PBEsol on r²SCAN geometries predicts that Li substituted at the Ta position in non-crystalline Ta₂N (site average) (remark: not checked against measurements; a learned potential made the glass; sites were chosen for an easy hop of the host's atom) has a vacancy binding energy, E_b, with a neighbouring Ta vacancy (positive if attractive) of 0.26 eV. transition-state theory on HSE06-D3(BJ)//r²SCAN+rVV10 gives the reaction N-SiH2(NEt2)* + NH3 → N-SiH2(NH2)* + HNEt2 (co-reactant's ligand exchange; following N-H* + SiH2(NEt2)2 → N-SiH2(NEt2)* + HNEt2; the grafted Si is bonded to one NH of the surface) on β-Si₃N₄ (0001) surface with NH₂ and NH densities of 6.0 and 6.0 nm⁻², respectively (A = 1.50 nm² per surface cell) (remark: r2SCAN+rVV10 missed its lab check on barriers) a log₁₀ of the rate of crossing the barrier from the gas, per free site, in s⁻¹, at p = 1 Torr and T = 100 °C of -13.3, a log₁₀ of the rate of crossing the barrier from the gas, per free site, in s⁻¹, at p = 1 Torr and T = 200 °C of -10.1, a log₁₀ of the rate of crossing the barrier from the gas, per free site, in s⁻¹, at p = 1 Torr and T = 300 °C of -8.0, a log₁₀ of the rate of crossing the barrier from the gas, per free site, in s⁻¹, at p = 1 Torr and T = 400 °C of -6.6, a log10(k/s⁻¹) from the adsorbed state at 100 °C of -6.1 and a log10(k/s⁻¹) from the adsorbed state at 200 °C of -2.3. scalar-relativistic ωB97M-V gives a pair of neutral Si and V atoms in vacuum (lowest electronic state found, head-on collision, vs. center-of-mass energy) (remark: not checked against measurements) a r_min at 1 eV of 1.708 Å, a r_min at 3 eV of 1.596 Å, a r_min at 10 eV of 1.396 Å, a r_min at 30 eV of 1.164 Å, a r_min at 100 eV of 0.916 Å and a r_min at 300 eV of 0.673 Å. ωB97M-V//ωB97X-D3(BJ) gives the gas-phase reaction SiCl3(CH2CH2CH3) + Si(OH)(NH2)3 → Si(NH2)3(OSiCl2(CH2CH2CH3)) + HCl (second reactant: a molecular model of a silanol on nitride; surface modeled: silicon nitride) an Eckart transmission coefficient for the highest-energy transition state at 100 °C of 1, an Eckart transmission coefficient for the highest-energy transition state at 200 °C of 1, an Eckart transmission coefficient for the highest-energy transition state at 300 °C of 1 and an Eckart transmission coefficient for the highest-energy transition state at 400 °C of 1. RPBE on rescaled rev-vdW-DF2 geometries gives inward diffusion of O at the Al/Sc-terminated Al3Sc(111) surface (the most weakly bound atom of an adsorbed layer of 4.6 O atoms/nm² (4 per cell), with the others left on the surface, from its most stable site on the surface to that up to 2.15 Å deep) (remark: not checked against measurements) an overall classical barrier height (ZPE excluded) of 0.88 eV. LC-ωPBE-D3(BJ)/SMD//B3LYP-D4 with no outer waters predicts that the aqueous conversion of [NbO(H3SiO4)(OH)2(H2O)2] (distorted octahedral, singlet, ligand bound by 1 O, protonated at O ×3) to [NbO(H3SiO4)(OH)2(H2O)] (trigonal bipyramidal, singlet, ligand bound by 1 O, protonated at O ×3) (balanced by liquid water; ligand, in any protonation state: silicate) (remark: not checked against measurements) has a standard-state Gibbs free energy change (25 °C) of 2.0 kJ mol⁻¹. r2SCAN meta-GGA predicts that the jump of one host Si atom into a neighboring Si vacancy in ScSi (space group Cmcm) (3.67 Å jump with fractional vector 0, 0, -1) (remark: not checked against measurements; not relaxed in its magnetic state) has an activation barrier for the jump of 3.38 eV. LAK on r²SCAN geometries gives an In atom (bonded to 4 O and 1 H; to 5 O without the defect; 1.98 Å from the defect) at an O vacancy holding one H (charge +1; as H on metal; the missing O was bonded to 4 In; nearest metals In at 2.1 Å, In at 2.2 Å, In at 2.3 Å, Ga at 3.3 Å and In at 3.6 Å) in amorphous ternary oxide containing indium and gallium in a mole ratio of 1 to 2 (remark: such values missed their lab check, which had only other elements; a learned potential made the glass) a quadrupole coupling constant C_Q of ¹¹⁵In of -365 MHz. transition-state theory on r²SCAN+rVV10 gives tricarbonyl(trimethylenemethane)ruthenium adsorbed on α-cristobalite SiO2(101) with 4.9 Cl per nm² (1.63 nm² cell) (remark: not checked against measurements) a log10 k_des (k_des in s⁻¹) for desorption of the intact molecule at 150 °C of 12.8. r²SCAN molecular dynamics predicts that one impact of a neutral 48 eV Ar atom on graphite(0001) surface (normal incidence, impact parameters 0.70 and 0.72 Å to two top-layer C atoms, slab at 0 K, depth measured from the topmost host atom, positive inward) (remark: one trajectory, not a mean) has a kinetic energy of the target slab 183.2 fs into the simulation of 19.00 eV and a kinetic energy of the target slab 349.5 fs into the simulation of 13.30 eV. r²SCAN ΔSCF on HSE06 geometries gives an O atom (bonded to 2 Si at 1.60 Å with an angle of 158°; 3.0 Å into the amorphous SiO2 from the SiO2/Hf0.5Zr0.5O2 interface nearest the channel's upper face) in a stack of Hf0.5Zr0.5O2/SiO2 on Si(001) (remark: atoms' shifts narrowly missed their lab check; one small model of the interface) an O 1s XPS chemical shift referenced to the mean line in the interior of the amorphous SiO₂ above the channel of -0.07 eV. harmonic transition-state theory on rev-vdW-DF2 gives the decomposition of adsorbed cyclo[C(CH₃)(SiI₂)CHCHCHCH] to adsorbed cyclo[C(CH₃)(SiI)CHCHCHCH] and adsorbed I on Si-terminated PtSi(011) (cell axes b < a < c) (remark: this method missed its lab check on barriers; the saddle has no imaginary mode on a rigid slab) a decadic logarithm of the forward rate coefficient in s⁻¹ at 200 °C of 6.7, a decadic logarithm of the forward rate coefficient in s⁻¹ at 300 °C of 7.7, a decadic logarithm of the forward rate coefficient in s⁻¹ at 400 °C of 8.5 and a log10 of the reverse rate constant in s⁻¹ at 300 °C, per site at unit coverages of 6.1. r²SCAN+rVV10 gives Al(NMe2)3 adsorbed on bare anatase TiO2(101) (molecular adsorbate, areal density 0.86 nm⁻²) (remark: not checked against measurements; the gap nearly closes, so it's sensitive to the cell and method; counts from the monomer, though the vapour can be largely dimers; at best metastable, as a reacted form is lower in r2SCAN+rVV10) an E_slab+ads − E_slab − E_ads,free of -3.17 eV. B2GP-PLYP-D3(BJ)//ωB97X-D3(BJ) predicts that the gas-phase dissociative electron attachment e⁻ + nBuNH2 → nPr⁻ + CH2NH2 (parent molecule: butylamine) (remark: not checked against measurements) has a 0 K thermochemical threshold energy of 3.46 eV. r²SCAN + transition-state theory predicts that V_O in a-In-Zn-O (In:Zn = 1:2) (N = 156 atoms, sample 3) (remark: a learned potential made the glass; not checked against measurements) has a lg(D / cm² s⁻¹) at 100 °C, Fermi level at E_C, with trapping at charge 0 of -19.4, a lg(D / cm² s⁻¹) at 200 °C, Fermi level at E_C, with trapping at charge 0 of -15.7, a lg(D / cm² s⁻¹) at 300 °C, Fermi level at E_C, with trapping at charge 0 of -13.2 and a lg(D / cm² s⁻¹) at 400 °C, Fermi level at E_C, with trapping at charge 0 of -11.5. r²SCAN+rVV10//rev-vdW-DF2 gives an adlayer of CH3C on Mo(111) (1.2 nm² cell) (remark: at best metastable in rev-vdW-DF2) an E_form per adsorbate (mean, 10.0 nm⁻², reference states CH₄(g), H₂(g)) of 1.83 eV and an E_form per adsorbate (mean, 10.8 nm⁻², reference states CH₄(g), H₂(g)) of 2.00 eV. PBEsol ΔSCF on r²SCAN+rVV10 geometries predicts that an N atom (bonded to 2 C and Si, and to Zn of the surface; one of 2 alike) of intact adsorbed SiMe2(NMe2)2 on InGaZnO₄ (amorphous, bare surface) (surface coverage 0.86 nm⁻²) (remark: its lab check passed, but had no case like this; one small patch, and a learned potential made the glass) has a N 1s core-electron binding energy (CEBE) from the adsorbate-free substrate's vacuum level on a scale anchored to one measured line of 405.86 eV. HSE06 hybrid DFT gives C on Se's site in 2H-MoSe2 (space group P63/mmc) (with the pure elements as reservoirs) (remark: not checked against measurements) an energy of defect formation with the Fermi level at the gap centre of 3.44 eV, an energetically most favorable charge state, Fermi level halfway between VBM and CBM of 0.00 e, a defect formation energy at the valence band maximum (q = 0) of 3.44 eV and a defect formation energy at the valence band maximum (q = -1) of 4.26 eV. r²SCAN-D4//PBE0-D3(BJ) gives the gas-phase reaction WO2(OMe)2 → WO2(OMe) + OMe (remark: not checked against measurements) a ΔH_diss(298 K) of the bond of 433.0 kJ mol⁻¹. HSE06 (partly with r²SCAN force constants) + T-matrix and Boltzmann transport gives a nitrogen-on-antimony substitution in cubic AlSb (neutral point defects, number density 1·10²⁰ cm⁻³) (remark: the same calculation in r2SCAN missed its lab check) a decrease in the lattice contribution to the thermal conductivity at room temperature of 60 % and a 1/κ_defective − 1/κ_pristine at room temperature of 22 m K/kW. rev-vdW-DF2 gives CH₂CHC on the Co/Si-terminated (100) surface of CoSi a Bader charge on the adsorbate (net) of -1.57 e, an adsorbate-induced work function change, one adsorbate per 1.17 nm² of -0.25 eV and a highest harmonic vibrational frequency of the adsorbate of 3118 cm⁻¹. transition-state theory on optB88-vdW//r²SCAN+rVV10 (no better than guessing on published processes) predicts that the initial uptake of tetrakis(tert-butoxo)hafnium after the inhibitor acetylacetone (enol) (100 Pa; a layer with a one-molecule gap in each cell wherever it stays) on bare Cu(111) versus amorphous HfO2 with 6.7 OH per nm² (precursor at 10 Pa) (remark: r2SCAN+rVV10 missed its lab check on sticking probabilities; first steps on ideal surfaces, not a film's selectivity; one patch of a glass that a learned potential made; the limits are for a further step that takes 1 s or no time; this approach missed its lab check on selectivity; uptake on Cu(111) may be too high; uptake on HfO2 is rough) has a minimum log10 ratio of the uptake rate on Cu(111) to that on HfO₂ at 250 °C of 13.6, a minimum log10 ratio of the uptake rate on Cu(111) to that on HfO₂ at 350 °C of 10.2, an upper limit of the common logarithm of the uptake rate on Cu(111) divided by that on HfO₂, 250 °C of 16.6 and an upper limit of the common logarithm of the uptake rate on Cu(111) divided by that on HfO₂, 350 °C of 14.6. LAK ΔSCF on r²SCAN geometries gives a Zn atom (with a share of the trapped electrons; neighbours O at 1.88 and 1.94 Å; nearest metal In at 2.60 Å; 4.47 Å from the defect) at interstitial H (charge -1; as a hydroxyl; nearest metals Zn at 2.5 Å, In at 2.8 Å, In at 2.8 Å, Ga at 3.0 Å and Ga at 3.1 Å) in amorphous 4:1:1 indium-gallium-zinc oxide (remark: not checked against measurements; a learned potential made the glass; it may ionize in a larger cell; metals trap two of the electrons, and in HSE06 such forms are almost never as stable as charge +1; without the cell's charged background, about 0.2 eV higher per unit of positive charge) a Zn 2p chemical shift in binding energy, referenced to the average of all Zn sites in the defect-free film of -0.12 eV. r2SCAN meta-GGA gives an O atom (bonded to 1 In and 2 Ga; to 2 In and 2 Ga without the defect; 2.95 Å from the defect) at interstitial H (charge +1; as a hydroxyl; nearest metals In at 2.5 Å, Zn at 2.5 Å, Zn at 2.5 Å, Ga at 2.7 Å and Ga at 3.0 Å) in amorphous 3:1:2 indium-gallium-zinc oxide (remark: not checked against measurements; a learned potential made the glass; without the cell's charged background, about 0.2 eV higher per unit of positive charge; with the core hole its sign may differ) an O 1s binding energy shift in the initial-state approximation, relative to the O mean in the pristine film of -0.08 eV and a change in the atom's initial-state O 1s binding energy on introducing the defect of -0.27 eV. CCSD(T)//ωB97X-D3(BJ) gives the gas-phase dissociative ionization e⁻ + NHiPr → NiPr⁺ (rearranged) + H + 2 e⁻ (parent molecule: isopropylaminyl radical) (remark: not checked against measurements) a 0 K thermochemical threshold energy of 10.13 eV. HSE06 on r²SCAN geometries predicts that As-doped Si (Fd-3m, 3.12 at.% substitutional As, 1.5×10²¹ cm⁻³) (periodically repeated neutral dopants, lattice constants fixed at the undoped r2SCAN values, no SOC) (remark: this method missed its lab check) has an electron optical mass (pristine host, rigid-band model, same carrier concentration) of 0.359 mₑ and a rigid-band unscreened plasma energy of the pristine host at equal electron density of 2.44 eV. r²SCAN+rVV10 predicts that a hafnium-on-germanium substitution in triclinic Ge₄Se₃S (space group P1̄) (ordered alloy, Wyckoff position 2i with 1 S and 2 Se neighbors at an average distance of 2.53 Å) (remark: this charge state isn't settled) has a closest hafnium–sulfur distance, charge state 0 of 2.49 Å and an off-center displacement of Hf (charge state 0) of 0.54 Å. PBE0-D3(BJ)//ωB97X-D3(BJ) predicts that dissociative electron ionisation of an isolated GaCl(OH₂) molecule giving neutral Ga(OH₂), Cl⁺ and 2 outgoing electrons (remark: not checked against measurements) has a 0 K thermochemical threshold energy of 17.79 eV. r²SCAN+rVV10 gives the reaction HfCp(NMe2)3 → C11H22HfN3* + H* (by C-H scission; HfCp(NMe2)3 = (cyclopentadienyl)tris(dimethylamido)hafnium) at a full inhibitor layer of methanethiol (bound by MeSH → CH3S* + ½ H2; 6.3 per nm²), less one molecule per cell, on pristine Ru(0001) (A = 1.57 nm² per cell) (remark: the inhibitors move aside, over an unknown barrier) a reacting C-H distance at the transition state of 1.81 Å, a reacting H-Ru distance at the transition state of 1.72 Å and a reacting C-Ru distance at the transition state of 2.68 Å. RPBE ΔSCF on r²SCAN+rVV10 geometries predicts that an As atom (in AsH2; bonded to 2 H, and to 2 Ta of the surface) of reacted AsH3 (split into AsH2 (on Ta) and H (on Ta)) on adsorbate-free cubic-phase TaN(100) with structural distortion (surface coverage 0.65 nm⁻²) (remark: not checked against measurements; the thin slab distorts; the surface is metastable, as it has a lower form; the slab is probably too thin, so it may be 0.4 eV off; other products may be lower) has an As 3d5/2 BE shift from As with 3 bonded H neighbors in AsH₃ vapor (WF of the adsorbate-free surface added) of -3.86 eV. PBE0-D3(BJ)//ωB97X-D3(BJ) gives the gas-phase dissociative ionization e⁻ + Sn(CH2Ph)Cl3 → SnCl3⁺ + CH2Ph + 2 e⁻ (remark: not checked against measurements) a 0 K thermochemical threshold energy of 11.00 eV. ωB97M-V//PBE0-D3(BJ) gives the gas-phase reaction Pd(acac)2 + H2O → Pd(OH)(acac) + Hacac (acac: acetylacetonato) (remark: not checked against measurements) an enthalpy of reaction at 298 K of 172.6 kJ mol⁻¹, a Gibbs energy change on reaction at 298 K and 1 bar of 151 kJ mol⁻¹, a Gibbs energy change on reaction at 500 K and 1 bar of 134 kJ mol⁻¹ and a Gibbs energy change on reaction at 700 K and 1 bar of 117 kJ mol⁻¹.